| crystal | system | method | remark | computed mean energy of the lowest majority-spin In p level in the gap (above the valence band edge) [eV] | computed bottom of the lowest majority-spin In p level in the gap (above the valence band edge) [eV] | computed top of the lowest majority-spin In p level in the gap (above the valence band edge) [eV] |
|---|---|---|---|---|---|---|
| In-substituted 3C-SiC (F-43m) at a doping level of 1.8×10²¹ atoms/cm³ (3.7% of C lattice positions) | periodic array of neutral dopants, at the undoped r2SCAN lattice, no spin-orbit coupling | HSE06 on r2SCAN geometries | not checked against measurements; dopant states pin the Fermi level, so the carrier count is an estimate | 0.660 | 0.610 | 0.69 |